optB88-vdW//rev-vdW-DF2 gives the reaction cyclo[C(CH2CH3)CH2CH2CHCH]* → EtCpH* + H* on Ir(111) (EtCpH: 1-ethylcyclopentadiene) (remark: the same calculation in rev-vdW-DF2 missed its lab check) an activation barrier from the adsorbed reactant of 0.39 eV.
rev-vdW-DF2 gives the reaction HCHO* → HCO* + H* on Si-terminated PtSi(011) (axes b < a < c) (remark: this method missed its lab check) an activation barrier from the adsorbed reactant of 1.41 eV and an energy of the transition state relative to the gas-phase reactant of -0.60 eV.
optB88-vdW//rev-vdW-DF2 gives the elementary step CH₂C* + * → CHC* + H* on Al₃Ti(110) with Al termination (remark: the same calculation in rev-vdW-DF2 missed its lab check) an activation barrier from the adsorbed reactant of 1.23 eV.
rev-vdW-DF2 predicts that the elementary step NH₃* + * → NH₂* + H* on RuAl(100) with Al termination (remark: this method missed its lab check) has an activation barrier from the adsorbed reactant of 1.01 eV and an energy of the transition state relative to the gas-phase reactant of 0.10 eV.
r2SCAN+rVV10//rev-vdW-DF2 predicts that the reaction Ru(CH2CHCHCH2)(PhEt)* → Ru(cyclo[C(CHCH3)CHCHCHCHCH])(CH2CHCHCH2)* + H* on Ru(0001) precovered with 0.6 PhEt per nm² (1.59 nm² cell, PhEt: ethylbenzene) (remark: the same calculation in rev-vdW-DF2 missed its lab check on clean surfaces' barriers) has an activation barrier from the adsorbed reactant of 0.34 eV, an energy of the transition state relative to the gas-phase reactant of -2.92 eV and an energy of the transition state less that on the clean surface, both relative to the gas of 0.52 eV.
r2SCAN+rVV10//rev-vdW-DF2 predicts that the dissociation of adsorbed BN into adsorbed B and N on Al/Ir-terminated IrAl(110) (remark: the same calculation in rev-vdW-DF2 missed its lab check) has an activation barrier from the adsorbed reactant of 1.76 eV.
RPBE//rev-vdW-DF2 gives the reaction NH* → H* + N* on Al/Ni-terminated NiAl(110) an activation barrier from the adsorbed reactant of 1.83 eV.
optB88-vdW//rev-vdW-DF2 predicts that the surface reaction Ti(NH₂)_ads → Ti(NH)_ads + H_ads on TiN(100), N/Ti termination (remark: the same calculation in rev-vdW-DF2 missed its lab check; the barrier may be too low, as DFT didn't follow the whole path) has an activation barrier from the adsorbed reactant of 0.86 eV.